SCAN+rVV10 predicts that TiCuAg [I4mm] has a magnetic moment of 0.2 μB per atom.